DFT results

formula & case & functional & remark & tail tilt ⟨θ⟩ from the surface normal [deg] \\
\hline
bare Ru(0001) & ordered monolayer of the carboxylic acid C12H22O2 (R-COOH → RCOO* + ½ H2, R = undec-10-enyl), 4.54 molecules per nm², 2 per cell & rev-vdW-DF2 & this kind of calculation missed its lab check; such tilts were far too large & 40.5 \\
Si(110), with one H on each top Si atom & ordered monolayer of the alkene C10H20 (Si-H* + R-CH=CH2 → Si-CH2CH2R*, R = octyl), 4.79 molecules per nm², 2 per cell & rev-vdW-DF2 & this kind of calculation missed its lab check; such tilts were far too large & 30.5 \\
bare GeO2(110) in the rutile structure & ordered monolayer of the thiol C10H5F17S (R-SH → RS* + H*, R = 1H,1H,2H,2H-perfluorodecyl, H* on a surface anion), surface density 3.74 molecules per nm², 2 in each cell & rev-vdW-DF2 & this kind of calculation missed its lab check; sensitive to the slab's thickness; such tilts were far too large & 16 \\
unmodified gold (111) & ordered monolayer of the alcohol C12H26O (R-OH → RO* + ½ H2, R = dodecyl), surface density 5.49 molecules per nm², 2 in each cell & rev-vdW-DF2 & this kind of calculation missed its lab check; such tilts were far too large; without the herringbone reconstruction & 22.5 \\
unmodified silver (111) & ordered monolayer of the phosphonic acid C6H7O3P (R-PO(OH)2 → RPO3* + H2, R = phenyl), surface density 4.63 molecules per nm², 2 in each cell & rev-vdW-DF2 & this kind of calculation missed its lab check; such tilts were far too large & 8.5 \\
bare Pd(111) & ordered monolayer of the thiol C6H6S (R-SH → RS* + ½ H2, R = phenyl), 5.09 molecules per nm², 2 per cell & rev-vdW-DF2 & this kind of calculation missed its lab check; r2SCAN+rVV10's magnetism here may be an artefact; such tilts were far too large & 12 \\
bare AlN(10-10) surface & ordered monolayer of the carboxylic acid C12H22O2 (R-COOH → RCOO* + H*, R = undec-10-enyl, H* on a surface anion), surface density 2.59 molecules per nm², 2 in each cell & rev-vdW-DF2 & this kind of calculation missed its lab check; such tilts were far too large & 64.5 \\
unmodified tantalum (110) & ordered monolayer of the carboxylic acid C13H10O2 (R-COOH → RCOO* + ½ H2, R = biphenyl-4-yl), surface density 5.21 molecules per nm², 2 in each cell & rev-vdW-DF2 & this kind of calculation missed its lab check; such tilts were far too large; a carboxylate has bent over, and binds through its carbon too & 8 \\
hydroxylated (0001) surface of α-Al2O3 with a bridging OH coverage of 15.3 per nm² & ordered monolayer of the aminosilane C10H12F5NSi (O-H* + R-SiMe2(NMe2) → O-SiMe2R* + HNMe2, R = pentafluorophenyl), surface density 3.41 molecules per nm², 2 in each cell & rev-vdW-DF2 & this kind of calculation missed its lab check; such tilts were far too large; includes a rearrangement of the surface & 24 \\